DFT results

## amorphous In-Ga-O with In:Ga = 1:1, O atom (bonded to 3 In and 1 Ga; 2.77 Å from the defect) at an O vacancy with one H 3.0 Å away (charge +1; as H on metal; the missing O was bonded to 2 In and 2 Ga; the metals nearest to the vacant site are In at 2.2 Å, Ga at 2.4 Å, Ga at 2.4 Å, In at 2.8 Å and Ga at 3.4 Å)
HSE06 on r²SCAN geometries results
remark: such values missed their lab check; a learned potential made the glass
¹⁷O quadrupolar coupling constant C_Q: 2.57 MHz